Computed values

We ran r2SCAN meta-GGA on Sc2TiZn6 in P6/mmm and found that its calculated E_gap is 0.00 eV.
We ran DFT (PBEsol) on Sr2PoS in P4/mmm and found that its mean atomic volume is 33.0 A^3/atom.
We ran r2SCAN meta-GGA on Pd6Ag7Hg in C2 and found that its formation energy is -0.08 eV/atom.
When a neutral Al_{i} center in MgAl2Se4 in I-4 (simulation box of 35 atoms) is calculated with DFT-LDA, the calculated width of the largest electronic gap close to EF is 1.236 eV and the calculated energy separation between the highest filled and lowest empty states is 0.000 eV.
We ran DFT (PBEsol) on a neutral Hf_{Pd} center (site 1 of 4) in HfPd9Sn2 in P4/mmm (simulation box of 24 atoms) and found that its DOS within ~0.4 eV of EF is 0.429 states/eV per atom.
We ran optPBE-vdW on Pb3SSe2 (100) in P2_1/m (14.8 Å thick film) and found that its ionization potential is 5.01 eV.
We ran r2SCAN meta-GGA on a neutral Si vacancy (site 4 of 5) in SiGe in Pmm2 (64-atom cell) (remark: doubtful: a label or description may not fit the structure that was computed) and found that its average outward displacement of the defect's nearest neighbors is -0.563 Å.
When the (11-20) surface of SrBi2O6 in P-31m (8.4 Å film) is calculated with DFT (PBEsol), the electron affinity χ is 6.22 eV.